Calculated properties

- clean m-ZrO2(-111), surface Zr atom (bonded to 6 O, and to I of the adsorbate; 1.4 Å below the adsorbate-free surface's top heavy atom; one of 4 alike) beside intact adsorbed HfI4, 0.75 nm⁻² coverage: HSE06 ΔSCF on r²SCAN+rVV10 geometries (remark: its lab check passed, but had no case like this; less sure for a transition metal in a compound) Zr 3d5/2 BE shift from the substrate signal -0.20 eV
- amorphous indium-gallium oxide (1:2 In:Ga), Ga atom (bonded to 4 O; 1.73 Å from the defect) at an O vacancy (charge +2; the missing O was bonded to 1 In and 2 Ga; nearest metals Ga at 1.7 Å, Ga at 2.0 Å, In at 2.5 Å, Ga at 3.0 Å and Ga at 3.0 Å): LAK on r²SCAN geometries (remark: such values missed their lab check; a learned potential made the glass) ⁷¹Ga QCC (C_Q) 12.8 MHz